First-principles data

compound  space group  functional  result
GaSbTa2O8  P2  GGA-PBEsol  mean electronic dielectric constant ε_∞ 6.219; static refractive index n(0) averaged over directions 2.494
MgO2Sr  P4/nmm  r²SCAN  mean electronic dielectric constant ε_∞ 3.360; static refractive index n(0) averaged over directions 1.833; double refraction (n_e − n_o) 0.058